Relaxed structures from a DFT study of B at the Σ9 (221)[1-10] symmetric tilt grain boundary in bcc W

They can include metastable forms and reference structures, such as a clean host or a free molecule. Learned potentials proposed many of the starting structures, and made any amorphous part.

A periodic cell (W148), relaxed in r2SCAN with the first 21 atoms held:
148
Lattice="11.2041 -6.7224 0 2.2408 6.7224 0 0 0 26.5355" pbc="T T T"
W 1.91 5.359 0.005
W 10.333 -1.673 0.232
W 1.039 2.964 0.796
W 5.699 3 0.773
W 7.982 -3.824 0.975
W 3.435 1.227 1.162
W 10.158 -5.342 1.298
W 7.951 1.396 1.281
W 1.156 0.064 1.926
W 5.783 0.05 1.89
W 12.121 0.029 24.604
W 3.322 0.076 24.6
W 5.559 1.39 25.25
W 9.988 1.42 25.211
W 1.021 1.227 25.325
W 9.931 -3.832 25.562
W 7.912 2.999 25.694
W 3.281 2.976 25.755
W 7.577 -1.688 26.28
W 4.79 -1.349 26.514
W 4.476 5.327 26.528
W 10.197 0.085 2.021
W 3.471 -1.497 2.436
W 7.996 -1.498 2.436
W 12.375 -1.504 2.511
W 3.443 3.732 2.735
W 5.719 -2.989 2.807
W 10.175 -3.002 2.936
W 5.686 2.25 3.423
W 7.943 -4.488 3.537
W 1.224 2.25 3.464
W 10.193 -5.961 4.036
W 3.461 0.769 3.951
W 7.94 0.769 3.998
W 5.708 -0.759 4.497
W 3.459 5.957 4.518
W 10.181 -0.752 4.58
W 5.698 4.474 5.013
W 7.942 -2.234 5.055
W 12.424 -2.247 5.068
W 3.457 2.996 5.525
W 7.937 2.992 5.538
W 10.189 -3.73 5.6
W 1.227 1.503 6.106
W 5.694 1.497 6.063
W 10.184 1.504 6.127
W 3.457 0.003 6.592
W 7.938 -0.002 6.628
W 12.431 0.004 6.655
W 5.698 -1.502 7.129
W 3.46 5.228 7.139
W 10.185 -1.494 7.185
W 7.938 -2.998 7.717
W 12.427 -2.987 7.717
W 5.696 3.736 7.651
W 10.186 -4.469 8.235
W 3.462 2.249 8.195
W 7.933 2.238 8.182
W 5.69 0.744 8.676
W 1.236 0.781 8.736
W 10.179 0.762 8.745
W 3.463 -0.754 9.219
W 7.933 -0.784 9.255
W 12.429 -0.746 9.289
W 3.456 4.513 9.742
W 5.692 -2.257 9.76
W 10.183 -2.256 9.817
W 5.687 3.003 10.31
W 7.923 -3.747 10.485
W 1.245 3.018 10.467
W 7.88 1.487 10.736
W 10.205 -5.207 10.82
W 3.517 1.513 10.816
W 5.673 -0.096 11.26
W 10.122 -0.068 11.332
W 1.324 -0.021 11.335
W 3.457 -1.414 11.942
W 7.886 -1.381 11.983
W 12.425 -1.219 12.059
W 3.512 3.843 12.292
W 5.535 -2.989 12.425
W 10.165 -2.969 12.487
W 5.873 1.684 13.017
W 8.653 1.358 13.246
W 11.537 -5.352 13.273
W 8.971 -5.322 13.259
W 3.12 1.689 13.504
W 7.75 -2.994 14.041
W 12.404 -2.957 14.065
W 5.467 3.829 14.242
W 10.011 -1.225 14.434
W 5.497 -1.39 14.55
W 3.289 5.342 14.57
W 12.292 -0.058 15.194
W 7.665 -0.044 15.159
W 3.25 -0.077 15.288
W 5.452 1.503 15.706
W 9.977 1.504 15.704
W 1.072 1.509 15.778
W 10.003 -3.727 16.005
W 7.728 2.995 16.076
W 3.272 3.007 16.204
W 7.76 -2.244 16.692
W 12.222 -2.244 16.733
W 5.504 4.494 16.804
W 9.987 -0.763 17.219
W 5.507 -0.763 17.265
W 3.253 5.966 17.305
W 9.987 -5.951 17.787
W 3.266 0.757 17.847
W 7.739 0.765 17.766
W 7.748 -4.469 18.281
W 5.504 2.24 18.323
W 1.022 2.253 18.336
W 5.51 -2.986 18.806
W 9.989 -2.99 18.794
W 3.257 3.736 18.868
W 7.752 -1.491 19.332
W 3.263 -1.498 19.395
W 12.219 -1.497 19.374
W 1.015 0.002 19.924
W 5.508 0.008 19.896
W 9.988 0.004 19.86
W 9.986 -5.222 20.408
W 7.748 1.509 20.398
W 3.26 1.5 20.453
W 7.75 -3.73 20.919
W 1.02 2.993 20.985
W 5.509 3.004 20.986
W 5.513 -2.232 21.45
W 9.984 -2.242 21.463
W 3.26 4.475 21.504
W 7.756 -0.738 21.945
W 3.266 -0.755 22.013
W 12.21 -0.774 22.005
W 5.512 0.79 22.523
W 9.982 0.761 22.488
W 1.017 0.754 22.558
W 9.99 -4.506 23.011
W 7.754 2.262 23.029
W 3.264 2.263 23.085
W 7.758 -2.995 23.577
W 12.201 -3.01 23.736
W 5.523 3.754 23.752
W 5.564 -1.48 24.003
W 9.929 -1.505 24.083
W 3.239 5.213 24.088
W 7.771 0.102 24.531

A slab (W148), relaxed in r2SCAN with the first 21 atoms held:
148
Lattice="11.2041 -6.7224 0 2.2408 6.7224 0 0 0 38.45" pbc="T T F"
W 12.135 0.045 17.846
W 3.332 0.087 17.829
W 10.001 1.436 18.45
W 5.567 1.406 18.485
W 1.035 1.242 18.561
W 9.951 -3.811 18.805
W 7.915 3.011 18.934
W 3.298 2.985 18.987
W 7.59 -1.7 19.504
W 4.804 -1.333 19.755
W 4.493 5.34 19.76
W 1.932 5.364 19.775
W 10.347 -1.647 20.003
W 5.712 3.011 20.547
W 1.056 2.976 20.565
W 7.99 -3.814 20.746
W 3.447 1.26 20.946
W 10.169 -5.329 21.072
W 7.964 1.414 21.062
W 1.169 0.076 21.694
W 5.792 0.073 21.661
W 1.036 0.881 6.504
W 5.515 0.884 6.501
W 10.002 0.883 6.495
W 10.002 -4.416 6.941
W 3.276 2.309 6.943
W 7.758 2.307 6.937
W 7.758 -2.925 7.417
W 12.241 -2.927 7.423
W 5.514 3.797 7.422
W 5.514 -1.459 7.867
W 9.999 -1.458 7.864
W 3.274 5.261 7.872
W 3.275 0.007 8.295
W 7.757 0.008 8.29
W 12.24 0.005 8.294
W 1.035 1.517 8.916
W 5.513 1.52 8.913
W 9.998 1.518 8.907
W 10.001 -3.722 9.436
W 3.275 3.001 9.441
W 7.757 3.002 9.432
W 7.758 -2.221 9.947
W 12.24 -2.224 9.96
W 5.513 4.502 9.957
W 5.514 -0.733 10.476
W 10.002 -0.737 10.473
W 3.276 5.986 10.486
W 10.001 -5.958 11.014
W 3.272 0.768 11.024
W 7.757 0.769 11.008
W 7.76 -4.46 11.562
W 1.038 2.26 11.58
W 5.514 2.267 11.574
W 5.514 -2.958 12.08
W 10.003 -2.967 12.087
W 3.275 3.757 12.104
W 3.272 -1.465 12.612
W 7.761 -1.462 12.592
W 12.242 -1.474 12.616
W 5.513 0.031 13.131
W 10.004 0.022 13.124
W 1.032 0.018 13.15
W 10.003 -5.216 13.664
W 3.273 1.513 13.682
W 7.755 1.525 13.653
W 7.76 -3.716 14.172
W 1.037 3.003 14.216
W 5.517 3.02 14.21
W 5.52 -2.214 14.691
W 10 -2.23 14.713
W 3.275 4.488 14.733
W 12.229 -0.764 15.246
W 3.275 -0.743 15.237
W 7.763 -0.724 15.194
W 9.993 0.774 15.737
W 1.032 0.766 15.789
W 5.522 0.804 15.758
W 10.006 -4.492 16.255
W 3.277 2.277 16.312
W 7.761 2.277 16.271
W 7.767 -2.975 16.823
W 12.218 -2.994 16.982
W 5.532 3.773 16.986
W 5.568 -1.461 17.241
W 9.941 -1.487 17.325
W 3.254 5.229 17.32
W 7.78 0.114 17.778
W 10.209 0.098 21.806
W 3.484 -1.485 22.21
W 8.002 -1.487 22.208
W 12.389 -1.497 22.283
W 3.458 3.743 22.512
W 5.729 -2.977 22.588
W 10.187 -2.992 22.704
W 1.236 2.256 23.237
W 5.703 2.262 23.205
W 7.953 -4.476 23.312
W 3.476 0.779 23.728
W 10.206 -5.951 23.806
W 7.95 0.782 23.777
W 5.72 -0.745 24.272
W 10.19 -0.74 24.346
W 3.474 5.962 24.287
W 7.957 -2.214 24.82
W 12.432 -2.237 24.827
W 5.713 4.486 24.782
W 3.473 3.007 25.296
W 7.95 3.012 25.315
W 10.199 -3.714 25.361
W 5.712 1.521 25.838
W 1.238 1.516 25.859
W 10.193 1.518 25.89
W 3.475 0.019 26.358
W 7.949 0.02 26.392
W 12.439 0.018 26.404
W 5.709 -1.474 26.886
W 3.474 5.239 26.888
W 10.197 -1.488 26.962
W 5.71 3.748 27.44
W 7.953 -2.98 27.483
W 12.438 -2.983 27.474
W 10.195 -4.475 28.005
W 3.478 2.247 27.972
W 7.947 2.251 27.983
W 10.184 0.749 28.546
W 1.238 0.756 28.505
W 5.715 0.76 28.502
W 3.472 -0.734 29.019
W 7.948 -0.745 29.041
W 12.44 -0.738 29.047
W 5.702 -2.218 29.545
W 3.479 4.5 29.547
W 10.199 -2.258 29.691
W 7.958 -3.717 30.136
W 1.235 2.996 30.126
W 5.704 2.987 30.152
W 10.195 -5.201 30.551
W 3.477 1.53 30.597
W 7.95 1.544 30.596
W 1.218 0.058 31.037
W 5.721 0.055 31.036
W 10.194 0.067 31.041
W 3.463 -1.411 31.512
W 7.915 -1.395 31.494
W 12.49 -1.408 31.505
W 5.709 -2.862 31.947
W 3.469 3.866 31.957

A slab (BW148), relaxed in r2SCAN with the first 21 atoms held:
149
Lattice="11.2041 -6.7224 0 2.2408 6.7224 0 0 0 38.45" pbc="T T F"
W 12.135 0.045 17.846
W 3.333 0.087 17.829
W 10.001 1.436 18.449
W 5.567 1.406 18.485
W 1.035 1.242 18.561
W 9.951 -3.811 18.805
W 7.915 3.011 18.934
W 3.298 2.985 18.987
W 7.59 -1.7 19.504
W 4.804 -1.333 19.755
W 4.493 5.34 19.76
W 1.932 5.364 19.775
W 10.347 -1.648 20.003
W 5.712 3.011 20.547
W 1.056 2.975 20.565
W 7.99 -3.815 20.746
W 3.447 1.26 20.946
W 10.169 -5.329 21.072
W 7.964 1.414 21.062
W 1.169 0.076 21.694
W 5.792 0.073 21.661
W 1.036 0.881 6.504
W 5.515 0.884 6.501
W 10.002 0.883 6.495
W 10.002 -4.416 6.941
W 3.276 2.309 6.943
W 7.758 2.307 6.937
W 7.758 -2.925 7.417
W 12.241 -2.926 7.423
W 5.514 3.797 7.422
W 5.514 -1.459 7.867
W 10 -1.458 7.864
W 3.274 5.261 7.872
W 3.274 0.007 8.296
W 7.758 0.008 8.29
W 12.24 0.005 8.293
W 1.035 1.517 8.916
W 5.513 1.52 8.913
W 9.998 1.518 8.907
W 10.001 -3.722 9.435
W 3.275 3.001 9.441
W 7.757 3.002 9.432
W 7.759 -2.221 9.946
W 12.24 -2.225 9.96
W 5.513 4.502 9.957
W 5.514 -0.733 10.476
W 10.002 -0.737 10.473
W 3.276 5.986 10.486
W 10.001 -5.958 11.014
W 3.272 0.768 11.024
W 7.757 0.769 11.007
W 7.761 -4.46 11.562
W 1.038 2.26 11.58
W 5.514 2.267 11.574
W 5.514 -2.958 12.08
W 10.003 -2.967 12.087
W 3.275 3.757 12.104
W 3.272 -1.465 12.612
W 7.761 -1.462 12.592
W 12.242 -1.474 12.616
W 5.513 0.031 13.131
W 10.004 0.022 13.124
W 1.032 0.018 13.15
W 10.003 -5.216 13.664
W 3.273 1.513 13.682
W 7.755 1.525 13.653
W 7.76 -3.716 14.172
W 1.037 3.003 14.216
W 5.517 3.02 14.21
W 5.52 -2.214 14.691
W 10 -2.23 14.713
W 3.275 4.488 14.733
W 12.229 -0.764 15.246
W 3.275 -0.743 15.237
W 7.763 -0.724 15.194
W 9.994 0.774 15.736
W 1.032 0.766 15.789
W 5.522 0.804 15.758
W 10.006 -4.492 16.255
W 3.277 2.277 16.312
W 7.761 2.277 16.271
W 7.767 -2.974 16.823
W 12.218 -2.994 16.982
W 5.531 3.773 16.986
W 5.568 -1.461 17.241
W 9.941 -1.487 17.325
W 3.254 5.229 17.32
W 7.78 0.114 17.778
W 10.207 0.099 21.804
W 3.484 -1.485 22.212
W 8.001 -1.486 22.207
W 12.388 -1.495 22.28
W 3.459 3.743 22.51
W 5.728 -2.976 22.59
W 10.186 -2.99 22.7
W 1.236 2.256 23.237
W 5.702 2.261 23.207
W 7.951 -4.475 23.311
W 3.476 0.777 23.73
W 10.205 -5.949 23.805
W 7.948 0.782 23.777
W 5.72 -0.746 24.274
W 10.19 -0.739 24.345
W 3.474 5.962 24.288
W 7.957 -2.213 24.819
W 12.434 -2.237 24.825
W 5.712 4.485 24.787
W 3.476 3.006 25.297
W 7.948 3.012 25.318
W 10.196 -3.715 25.359
W 5.709 1.518 25.843
W 1.238 1.513 25.861
W 10.191 1.52 25.888
W 3.476 0.014 26.365
W 7.948 0.02 26.393
W 12.442 0.021 26.407
W 5.709 -1.476 26.891
W 3.474 5.238 26.896
W 10.198 -1.481 26.958
W 12.434 -2.976 27.443
W 5.71 3.743 27.45
W 7.951 -2.979 27.477
W 10.191 -4.476 28
W 3.473 2.245 27.971
W 7.946 2.248 27.989
W 1.246 0.748 28.513
W 5.71 0.754 28.508
W 10.195 0.759 28.546
W 3.468 -0.754 29.038
W 7.95 -0.745 29.039
W 12.451 -0.716 29.055
W 5.711 -2.23 29.548
W 3.472 4.478 29.541
W 10.173 -2.237 29.651
W 1.205 3.026 30.044
W 7.977 -3.723 30.136
W 5.705 2.987 30.184
W 10.219 -5.205 30.599
W 3.508 1.468 30.618
W 7.955 1.532 30.601
W 5.73 0.025 31.039
W 10.207 0.064 31.036
W 1.244 0.054 31.127
W 3.49 -1.442 31.538
W 7.932 -1.402 31.498
W 12.431 -1.443 31.507
B 1.772 2.084 31.943
W 5.752 -2.881 31.951
W 3.343 3.813 31.962

A slab (BW147), relaxed in r2SCAN with the first 21 atoms held:
148
Lattice="11.2041 -6.7224 0 2.2408 6.7224 0 0 0 38.45" pbc="T T F"
W 12.135 0.045 17.846
W 3.333 0.087 17.829
W 10.001 1.436 18.449
W 5.567 1.406 18.485
W 1.035 1.242 18.561
W 9.951 -3.811 18.805
W 7.915 3.011 18.934
W 3.298 2.985 18.987
W 7.59 -1.7 19.504
W 4.804 -1.333 19.755
W 4.493 5.34 19.76
W 1.932 5.364 19.775
W 10.347 -1.648 20.003
W 5.712 3.011 20.547
W 1.056 2.975 20.565
W 7.99 -3.815 20.746
W 3.447 1.26 20.946
W 10.169 -5.329 21.072
W 7.964 1.414 21.062
W 1.169 0.076 21.694
W 5.792 0.073 21.661
W 1.036 0.882 6.505
W 5.516 0.885 6.502
W 10.002 0.885 6.496
W 10.002 -4.415 6.942
W 3.276 2.31 6.944
W 7.759 2.308 6.938
W 7.758 -2.924 7.418
W 12.241 -2.925 7.424
W 5.515 3.798 7.423
W 5.515 -1.458 7.868
W 10 -1.457 7.865
W 3.275 5.262 7.873
W 3.275 0.008 8.296
W 7.758 0.009 8.291
W 12.241 0.006 8.294
W 1.036 1.518 8.917
W 5.514 1.521 8.914
W 9.999 1.519 8.908
W 10.001 -3.721 9.436
W 3.275 3.001 9.442
W 7.757 3.003 9.433
W 7.759 -2.22 9.947
W 12.241 -2.224 9.96
W 5.513 4.503 9.958
W 5.514 -0.732 10.477
W 10.003 -0.736 10.474
W 3.276 5.987 10.487
W 10.002 -5.957 11.015
W 3.273 0.769 11.024
W 7.757 0.77 11.008
W 7.761 -4.459 11.563
W 1.038 2.261 11.581
W 5.514 2.268 11.574
W 5.514 -2.957 12.08
W 10.003 -2.967 12.088
W 3.275 3.758 12.104
W 3.273 -1.464 12.612
W 7.762 -1.461 12.593
W 12.242 -1.473 12.617
W 5.513 0.032 13.132
W 10.004 0.022 13.124
W 1.033 0.019 13.151
W 10.004 -5.215 13.665
W 3.273 1.514 13.683
W 7.756 1.526 13.654
W 7.76 -3.716 14.172
W 1.038 3.004 14.216
W 5.517 3.02 14.211
W 5.52 -2.213 14.692
W 10 -2.23 14.714
W 3.275 4.489 14.733
W 12.229 -0.763 15.247
W 3.276 -0.742 15.237
W 7.764 -0.724 15.195
W 9.994 0.774 15.737
W 1.032 0.766 15.79
W 5.523 0.805 15.759
W 10.006 -4.491 16.256
W 3.277 2.277 16.313
W 7.762 2.277 16.271
W 7.767 -2.974 16.823
W 12.219 -2.994 16.982
W 5.532 3.773 16.987
W 5.568 -1.461 17.241
W 9.942 -1.487 17.326
W 3.254 5.229 17.32
W 7.78 0.114 17.779
W 10.207 0.097 21.806
W 3.483 -1.486 22.211
W 8.002 -1.488 22.208
W 12.386 -1.497 22.283
W 3.456 3.742 22.513
W 5.729 -2.977 22.588
W 10.185 -2.994 22.706
W 1.234 2.256 23.236
W 5.702 2.261 23.205
W 7.952 -4.477 23.311
W 3.474 0.777 23.726
W 10.205 -5.952 23.803
W 7.95 0.78 23.777
W 5.72 -0.747 24.27
W 10.191 -0.74 24.348
W 3.467 5.964 24.288
W 7.957 -2.216 24.82
W 12.429 -2.239 24.831
W 5.709 4.485 24.78
W 3.469 3.004 25.292
W 7.95 3.012 25.311
W 10.198 -3.719 25.362
W 5.71 1.517 25.836
W 1.231 1.513 25.863
W 10.195 1.515 25.889
W 3.473 0.017 26.352
W 7.947 0.019 26.39
W 12.434 0.015 26.419
W 5.709 -1.478 26.884
W 3.469 5.238 26.879
W 10.193 -1.496 26.968
W 5.71 3.743 27.432
W 7.953 -2.983 27.485
W 12.44 -2.988 27.479
W 10.197 -4.48 28.025
W 3.471 2.235 27.966
W 7.944 2.247 27.979
W 1.236 0.744 28.507
W 5.708 0.76 28.502
W 10.171 0.748 28.551
W 3.47 -0.728 29.013
W 7.942 -0.749 29.035
W 12.43 -0.753 29.073
W 5.694 -2.226 29.539
W 3.505 4.484 29.487
W 10.216 -2.249 29.668
W 7.959 -3.707 30.135
W 1.25 3.016 30.142
W 5.697 2.979 30.159
W 10.204 -5.214 30.534
W 3.459 1.531 30.604
W 7.952 1.543 30.594
W 1.184 0.006 31.03
W 5.709 0.061 31.03
W 10.151 0.09 31.005
B 1.822 5.072 31.064
W 3.447 -1.417 31.497
W 7.9 -1.391 31.481
W 5.696 -2.862 31.943
W 3.463 3.876 31.922

A slab (BW148), relaxed in r2SCAN with the first 21 atoms held:
149
Lattice="11.2041 -6.7224 0 2.2408 6.7224 0 0 0 38.45" pbc="T T F"
W 12.135 0.045 17.846
W 3.333 0.087 17.829
W 10.001 1.436 18.449
W 5.567 1.406 18.485
W 1.035 1.242 18.561
W 9.951 -3.811 18.805
W 7.915 3.011 18.934
W 3.298 2.985 18.987
W 7.59 -1.7 19.504
W 4.804 -1.333 19.755
W 4.493 5.34 19.76
W 1.932 5.364 19.775
W 10.347 -1.648 20.003
W 5.712 3.011 20.547
W 1.056 2.975 20.565
W 7.99 -3.815 20.746
W 3.447 1.26 20.946
W 10.169 -5.329 21.072
W 7.964 1.414 21.062
W 1.169 0.076 21.694
W 5.792 0.073 21.661
W 1.036 0.882 6.505
W 5.516 0.885 6.501
W 10.002 0.885 6.495
W 10.002 -4.415 6.941
W 3.276 2.31 6.943
W 7.758 2.308 6.938
W 7.758 -2.924 7.417
W 12.241 -2.925 7.423
W 5.514 3.798 7.423
W 5.514 -1.458 7.867
W 10 -1.457 7.865
W 3.274 5.262 7.873
W 3.275 0.008 8.296
W 7.758 0.009 8.29
W 12.24 0.006 8.294
W 1.035 1.518 8.917
W 5.514 1.521 8.913
W 9.998 1.519 8.908
W 10.001 -3.722 9.436
W 3.275 3.001 9.442
W 7.757 3.003 9.433
W 7.759 -2.221 9.947
W 12.24 -2.224 9.96
W 5.513 4.503 9.958
W 5.514 -0.732 10.477
W 10.003 -0.736 10.473
W 3.276 5.987 10.486
W 10.001 -5.957 11.014
W 3.272 0.769 11.024
W 7.757 0.769 11.008
W 7.761 -4.459 11.562
W 1.038 2.261 11.581
W 5.514 2.268 11.574
W 5.514 -2.957 12.08
W 10.003 -2.967 12.088
W 3.275 3.758 12.104
W 3.272 -1.464 12.612
W 7.761 -1.461 12.592
W 12.242 -1.473 12.616
W 5.513 0.032 13.131
W 10.004 0.022 13.124
W 1.032 0.019 13.151
W 10.004 -5.215 13.664
W 3.273 1.514 13.682
W 7.755 1.526 13.653
W 7.76 -3.716 14.172
W 1.037 3.003 14.216
W 5.517 3.02 14.21
W 5.52 -2.213 14.691
W 10 -2.23 14.713
W 3.275 4.489 14.733
W 12.229 -0.764 15.246
W 3.275 -0.743 15.237
W 7.764 -0.724 15.194
W 9.994 0.774 15.737
W 1.032 0.766 15.789
W 5.522 0.805 15.758
W 10.006 -4.491 16.255
W 3.277 2.277 16.313
W 7.762 2.277 16.271
W 7.767 -2.974 16.823
W 12.218 -2.994 16.982
W 5.532 3.773 16.986
W 5.567 -1.461 17.241
W 9.941 -1.487 17.325
W 3.254 5.229 17.32
W 7.78 0.114 17.778
W 10.209 0.098 21.806
W 3.484 -1.485 22.208
W 8.002 -1.487 22.21
W 12.386 -1.496 22.283
W 3.455 3.744 22.501
W 5.732 -2.976 22.582
W 10.185 -2.993 22.706
W 1.233 2.255 23.238
W 5.703 2.261 23.205
W 7.952 -4.478 23.314
W 3.474 0.78 23.724
W 10.203 -5.953 23.808
W 7.949 0.779 23.777
W 5.718 -0.748 24.27
W 10.189 -0.742 24.35
W 3.471 5.961 24.286
W 7.955 -2.218 24.823
W 12.43 -2.24 24.827
W 5.712 4.483 24.776
W 3.469 3.003 25.293
W 7.95 3.008 25.319
W 10.195 -3.717 25.366
W 5.709 1.515 25.835
W 1.233 1.513 25.859
W 10.191 1.512 25.893
W 3.474 0.017 26.36
W 7.949 0.011 26.398
W 12.434 0.015 26.409
W 5.708 -1.477 26.891
W 3.47 5.24 26.885
W 10.193 -1.493 26.969
W 5.702 3.753 27.411
W 7.951 -2.987 27.491
W 12.433 -2.991 27.474
W 10.191 -4.485 28.015
W 3.465 2.243 27.961
W 7.948 2.246 27.976
W 1.244 0.754 28.515
W 5.718 0.751 28.503
W 10.176 0.738 28.556
W 3.481 -0.722 29.017
W 7.937 -0.762 29.06
W 12.438 -0.747 29.051
W 5.698 -2.238 29.541
W 3.459 4.502 29.54
W 10.198 -2.277 29.689
W 5.688 3.023 29.999
W 1.248 2.984 30.136
W 7.957 -3.726 30.162
W 10.194 -5.215 30.56
W 3.504 1.515 30.632
W 7.958 1.503 30.621
W 1.234 0.047 31.042
W 10.197 0.036 31.052
W 5.742 0.065 31.145
W 3.445 -1.449 31.506
W 7.925 -1.428 31.516
W 12.489 -1.423 31.516
W 5.6 -2.93 31.962
B 6.164 2.134 31.962
W 3.453 3.854 31.96

A slab (BW147), relaxed in r2SCAN with the first 21 atoms held:
148
Lattice="11.2041 -6.7224 0 2.2408 6.7224 0 0 0 38.45" pbc="T T F"
W 12.135 0.045 17.846
W 3.333 0.087 17.829
W 10.001 1.436 18.449
W 5.567 1.406 18.485
W 1.035 1.242 18.561
W 9.951 -3.811 18.805
W 7.915 3.011 18.934
W 3.298 2.985 18.987
W 7.59 -1.7 19.504
W 4.804 -1.333 19.755
W 4.493 5.34 19.76
W 1.932 5.364 19.775
W 10.347 -1.648 20.003
W 5.712 3.011 20.547
W 1.056 2.975 20.565
W 7.99 -3.815 20.746
W 3.447 1.26 20.946
W 10.169 -5.329 21.072
W 7.964 1.414 21.062
W 1.169 0.076 21.694
W 5.792 0.073 21.661
W 1.036 0.88 6.504
W 5.516 0.883 6.501
W 10.002 0.883 6.495
W 10.002 -4.416 6.941
W 3.276 2.309 6.943
W 7.758 2.307 6.937
W 7.758 -2.925 7.417
W 12.241 -2.927 7.423
W 5.514 3.797 7.422
W 5.514 -1.459 7.867
W 10 -1.458 7.864
W 3.274 5.261 7.872
W 3.275 0.007 8.295
W 7.758 0.008 8.29
W 12.24 0.005 8.293
W 1.035 1.517 8.916
W 5.514 1.52 8.913
W 9.998 1.518 8.907
W 10.001 -3.723 9.435
W 3.275 3 9.441
W 7.757 3.002 9.432
W 7.759 -2.222 9.947
W 12.24 -2.225 9.96
W 5.513 4.502 9.957
W 5.514 -0.733 10.476
W 10.003 -0.737 10.473
W 3.276 5.986 10.486
W 10.001 -5.958 11.014
W 3.272 0.768 11.024
W 7.757 0.768 11.007
W 7.761 -4.46 11.562
W 1.038 2.26 11.58
W 5.514 2.267 11.574
W 5.514 -2.958 12.08
W 10.003 -2.968 12.087
W 3.275 3.757 12.104
W 3.272 -1.465 12.612
W 7.761 -1.462 12.592
W 12.242 -1.474 12.616
W 5.513 0.031 13.131
W 10.004 0.022 13.124
W 1.032 0.018 13.15
W 10.003 -5.216 13.664
W 3.273 1.513 13.682
W 7.755 1.525 13.653
W 7.76 -3.716 14.172
W 1.037 3.003 14.216
W 5.517 3.02 14.21
W 5.52 -2.214 14.691
W 10 -2.23 14.713
W 3.275 4.488 14.733
W 12.229 -0.764 15.246
W 3.275 -0.743 15.237
W 7.764 -0.725 15.194
W 9.994 0.774 15.737
W 1.032 0.766 15.789
W 5.522 0.804 15.758
W 10.006 -4.492 16.255
W 3.277 2.276 16.312
W 7.762 2.277 16.271
W 7.767 -2.975 16.823
W 12.218 -2.994 16.982
W 5.531 3.773 16.986
W 5.568 -1.462 17.241
W 9.941 -1.487 17.325
W 3.254 5.229 17.32
W 7.78 0.114 17.778
W 10.209 0.099 21.804
W 3.484 -1.484 22.211
W 8.003 -1.486 22.208
W 12.389 -1.496 22.283
W 3.458 3.744 22.509
W 5.73 -2.974 22.587
W 10.188 -2.991 22.704
W 1.236 2.256 23.238
W 5.702 2.265 23.204
W 7.954 -4.474 23.311
W 3.477 0.78 23.729
W 10.206 -5.952 23.807
W 7.95 0.784 23.774
W 5.72 -0.742 24.269
W 10.193 -0.739 24.346
W 3.477 5.961 24.289
W 7.958 -2.213 24.819
W 12.435 -2.239 24.826
W 5.711 4.484 24.782
W 3.472 3.004 25.301
W 7.95 3.016 25.317
W 10.2 -3.713 25.365
W 5.713 1.519 25.839
W 1.236 1.515 25.858
W 10.195 1.52 25.89
W 3.475 0.018 26.363
W 7.952 0.025 26.382
W 12.44 0.016 26.405
W 5.709 -1.472 26.883
W 3.474 5.238 26.894
W 10.198 -1.486 26.963
W 5.712 3.743 27.441
W 7.953 -2.982 27.483
W 12.438 -2.988 27.477
W 10.199 -4.471 28.013
W 3.47 2.235 27.98
W 7.949 2.254 27.983
W 1.234 0.749 28.501
W 5.721 0.745 28.503
W 10.188 0.76 28.546
W 3.473 -0.748 29.021
W 7.964 -0.744 28.996
W 12.434 -0.735 29.042
W 3.475 4.492 29.54
W 5.7 -2.185 29.559
W 10.193 -2.249 29.71
W 7.963 -3.687 30.136
W 1.251 2.999 30.125
W 5.69 2.958 30.113
B 6.276 -0.05 30.544
W 10.199 -5.191 30.557
W 3.454 1.516 30.577
W 7.94 1.557 30.599
W 1.229 0.05 31.035
W 10.177 0.075 31.033
W 3.42 -1.486 31.484
W 12.496 -1.399 31.489
W 7.868 -1.334 31.461
W 5.652 -2.9 31.917
W 3.5 3.834 31.952
